Computed values

Compound; Symmetry; System; Functional; Remark; Result
TaW2MoN4; Pmm2; -; PBEsol+DMFT; -; "largest lasting moment of a d shell in the paramagnet 0.105 μB; largest instantaneous moment of a d shell 1.695 μB; mass enhancement of the quasiparticles 1.048"
Fe2NiSn; F-43m; -; PBEsol+DMFT; -; "largest lasting moment of a d shell in the paramagnet 2.522 μB; largest instantaneous moment of a d shell 2.723 μB"
RuPt; P4/mmm; +5.4% shear strain between [100] and [001]; PBEsol+DMFT; -; "largest lasting moment of a d shell in the paramagnet 0.249 μB; largest instantaneous moment of a d shell 1.619 μB; mass enhancement of the quasiparticles 1.204"
FeCo3Mn4; Im-3m; -; PBEsol+DMFT; -; "largest lasting moment of a d shell in the paramagnet 3.172 μB; largest instantaneous moment of a d shell 3.425 μB"
NbZnIn2; P4/mmm; -; PBEsol+DMFT; -; "largest lasting moment of a d shell in the paramagnet 0.284 μB; largest instantaneous moment of a d shell 1.791 μB; mass enhancement of the quasiparticles 1.169"
TaMoN2; Pmm2; -; PBEsol+DMFT; -; "largest lasting moment of a d shell in the paramagnet 0.139 μB; largest instantaneous moment of a d shell 1.686 μB; mass enhancement of the quasiparticles 1.089"
NbRu2Ni; P4/mmm; -; PBEsol+DMFT; -; "largest lasting moment of a d shell in the paramagnet 0.132 μB; largest instantaneous moment of a d shell 1.706 μB; mass enhancement of the quasiparticles 1.219"
Mg2NiAg; Fm-3m; on the lattice of Mg2PtAg; PBEsol+DMFT; -; "largest lasting moment of a d shell in the paramagnet 0.079 μB; largest instantaneous moment of a d shell 0.870 μB; mass enhancement of the quasiparticles 1.210"
FeTaTeSe2; Pm; -; PBEsol+DMFT; not the ground state; "largest lasting moment of a d shell in the paramagnet 2.533 μB; largest instantaneous moment of a d shell 2.734 μB"
VP2; C2/m; -; PBEsol+DMFT; -; "largest lasting moment of a d shell in the paramagnet 0.051 μB; largest instantaneous moment of a d shell 1.788 μB; mass enhancement of the quasiparticles 1.151"
Zr2TiSn; P4/mmm; -; PBEsol+DMFT; -; "largest lasting moment of a d shell in the paramagnet 0.370 μB; largest instantaneous moment of a d shell 1.679 μB; mass enhancement of the quasiparticles 1.128"
AgRhS2; R-3m; -; PBEsol+DMFT; -; "largest lasting moment of a d shell in the paramagnet 0.019 μB; largest instantaneous moment of a d shell 1.161 μB"